At the r2SCAN+rVV10 level, C10H18O6 in P21/c shows a mean Bader basin volume (C) of 6.6 Å³, a mean Bader basin volume (H) of 4.5 Å³ and a mean Bader basin volume (O) of 15.1 Å³.
At the r2SCAN+rVV10 level, tetragonal NaMgSb in #129 shows a mean Bader basin volume (Na) of 11.2 Å³, a mean Bader basin volume (Mg) of 7.4 Å³ and a mean Bader basin volume (Sb) of 62.7 Å³.
At the r2SCAN+rVV10 level, monoclinic Na2PrSmSe4 in #10 shows a mean Bader basin volume (Na) of 9.7 Å³, a mean Bader basin volume (Pr) of 20.4 Å³, a mean Bader basin volume (Sm) of 18.6 Å³ and a mean Bader basin volume (Se) of 38.9 Å³.
At the r2SCAN+rVV10 level, monoclinic SrSnBr4 in #12 shows a mean Bader basin volume (Sr) of 19.6 Å³, a mean Bader basin volume (Sn) of 24.0 Å³ and a mean Bader basin volume (Br) of 41.3 Å³.
According to r2SCAN, orthorhombic ZrPt4Zn3 in #51 has a mean Bader basin volume (Zr) of 11.7 Å³, a mean Bader basin volume (Pt) of 19.5 Å³ and a mean Bader basin volume (Zn) of 10.9 Å³.
At the r2SCAN level, LaPt3B in P4mm shows a mean Bader basin volume (La) of 18.1 Å³, a mean Bader basin volume (Pt) of 19.6 Å³ and a mean Bader basin volume (B) of 7.1 Å³.
At the r2SCAN+rVV10 level, trigonal SnSb4Te7 in #164 shows a mean Bader basin volume (Sn) of 25.0 Å³, a mean Bader basin volume (Sb) of 26.0 Å³ and a mean Bader basin volume (Te) of 37.5 Å³.
At the r2SCAN+rVV10 level, orthorhombic KPb2AcCl8 in #47 shows a mean Bader basin volume (K) of 19.7 Å³, a mean Bader basin volume (Pb) of 24.0 Å³, a mean Bader basin volume (Ac) of 23.8 Å³ and a mean Bader basin volume (Cl) of 30.9 Å³.
At the r2SCAN+rVV10 level, BaSr2Al2 in Cmc21 shows a mean Bader basin volume (Ba) of 40.1 Å³, a mean Bader basin volume (Sr) of 36.7 Å³ and a mean Bader basin volume (Al) of 43.7 Å³.
At the r2SCAN level, Ac2AlRhO6 in Fm-3m shows a mean Bader basin volume (Al) of 3.1 Å³, a mean Bader basin volume (Rh) of 10.9 Å³, a mean Bader basin volume (Ac) of 19.4 Å³ and a mean Bader basin volume (O) of 11.4 Å³.
According to r2SCAN, orthorhombic Mg8Au3Bi2 in #65 has a mean Bader basin volume (Mg) of 7.5 Å³, a mean Bader basin volume (Au) of 41.8 Å³ and a mean Bader basin volume (Bi) of 56.6 Å³.
At the r2SCAN level, FeB-type EuCu shows a mean Bader basin volume (Eu) of 24.2 Å³ and a mean Bader basin volume (Cu) of 25.4 Å³.
At the r2SCAN level, tetragonal MnNi2Ir in #123 shows a mean Bader basin volume (Mn) of 9.6 Å³, a mean Bader basin volume (Ni) of 10.9 Å³ and a mean Bader basin volume (Ir) of 17.3 Å³.
At the r2SCAN+rVV10 level, monoclinic Na3Pa2PuTe6 in #12 shows a mean Bader basin volume (Na) of 10.0 Å³, a mean Bader basin volume (Pa) of 24.2 Å³, a mean Bader basin volume (Pu) of 23.9 Å³ and a mean Bader basin volume (Te) of 46.4 Å³.
At the r2SCAN+rVV10 level, trigonal CaPaUS6 in #163 shows a mean Bader basin volume (Ca) of 14.5 Å³, a mean Bader basin volume (Pa) of 18.7 Å³, a mean Bader basin volume (U) of 18.3 Å³ and a mean Bader basin volume (S) of 31.4 Å³.
At the r2SCAN level, monoclinic Ca3Pd2P4 in #12 shows a mean Bader basin volume (Ca) of 13.3 Å³, a mean Bader basin volume (Pd) of 22.4 Å³ and a mean Bader basin volume (P) of 22.4 Å³.
According to r2SCAN, Nb4V2Zn3C3 in C2/c has a mean Bader basin volume (Nb) of 14.0 Å³, a mean Bader basin volume (V) of 9.9 Å³, a mean Bader basin volume (Zn) of 17.9 Å³ and a mean Bader basin volume (C) of 11.0 Å³.
At the r2SCAN level, orthorhombic RhSbS in #29 shows a mean Bader basin volume (Rh) of 16.9 Å³, a mean Bader basin volume (Sb) of 20.1 Å³ and a mean Bader basin volume (S) of 18.9 Å³.
At the r2SCAN+rVV10 level, C21H15F2NO in P21 shows a mean Bader basin volume (C) of 10.1 Å³, a mean Bader basin volume (H) of 6.5 Å³, a mean Bader basin volume (O) of 14.3 Å³, a mean Bader basin volume (N) of 15.9 Å³ and a mean Bader basin volume (F) of 14.8 Å³.
According to r2SCAN, cubic Nb6VPt in #200 has a mean Bader basin volume (Nb) of 16.7 Å³, a mean Bader basin volume (V) of 14.4 Å³ and a mean Bader basin volume (Pt) of 23.7 Å³.
According to r2SCAN+U, CrO in Cccm has a mean Bader basin volume (Cr) of 11.7 Å³ and a mean Bader basin volume (O) of 11.9 Å³.
According to r2SCAN+U+rVV10, cubic Cs2AgVBr6 in #225 has a mean Bader basin volume (Cs) of 36.9 Å³, a mean Bader basin volume (Ag) of 19.0 Å³, a mean Bader basin volume (V) of 10.4 Å³ and a mean Bader basin volume (Br) of 34.5 Å³.
At the r2SCAN level, tetragonal Ta2NbO6 in #136 shows a mean Bader basin volume (Ta) of 9.5 Å³, a mean Bader basin volume (Nb) of 11.7 Å³ and a mean Bader basin volume (O) of 12.7 Å³.
According to r2SCAN, Ca3CuIn3Ge2 in P-62m has a mean Bader basin volume (Ca) of 14.4 Å³, a mean Bader basin volume (Cu) of 20.7 Å³, a mean Bader basin volume (In) of 26.3 Å³ and a mean Bader basin volume (Ge) of 31.5 Å³.
At the r2SCAN level, orthorhombic Ba4InTaO8 in #65 shows a mean Bader basin volume (Ba) of 23.9 Å³, a mean Bader basin volume (In) of 11.2 Å³, a mean Bader basin volume (Ta) of 8.8 Å³ and a mean Bader basin volume (O) of 14.5 Å³.
According to r2SCAN, orthorhombic Sr3Pd2Zn in #62 has a mean Bader basin volume (Sr) of 23.0 Å³, a mean Bader basin volume (Pd) of 40.4 Å³ and a mean Bader basin volume (Zn) of 23.5 Å³.
According to r2SCAN+U, tetragonal Na2CaCoO4 in #82 has a mean Bader basin volume (Na) of 8.2 Å³, a mean Bader basin volume (Ca) of 12.2 Å³, a mean Bader basin volume (Co) of 10.4 Å³ and a mean Bader basin volume (O) of 15.6 Å³.
According to r2SCAN, Mg4Pt5Ga in P4/mmm has a mean Bader basin volume (Mg) of 5.2 Å³, a mean Bader basin volume (Pt) of 24.5 Å³ and a mean Bader basin volume (Ga) of 10.1 Å³.
According to r2SCAN+rVV10, monoclinic SnI2 in #12 has a mean Bader basin volume (Sn) of 25.8 Å³ and a mean Bader basin volume (I) of 44.7 Å³.
According to r2SCAN, Au3GeSb in C2/m has a mean Bader basin volume (Au) of 22.5 Å³, a mean Bader basin volume (Ge) of 17.1 Å³ and a mean Bader basin volume (Sb) of 23.6 Å³.
According to r2SCAN, orthorhombic RhIr5Ga6 in #65 has a mean Bader basin volume (Rh) of 15.7 Å³, a mean Bader basin volume (Ir) of 18.1 Å³ and a mean Bader basin volume (Ga) of 9.9 Å³.
At the r2SCAN level, monoclinic Ca3Pt2Si4 in #12 shows a mean Bader basin volume (Ca) of 13.8 Å³, a mean Bader basin volume (Pt) of 29.4 Å³ and a mean Bader basin volume (Si) of 20.5 Å³.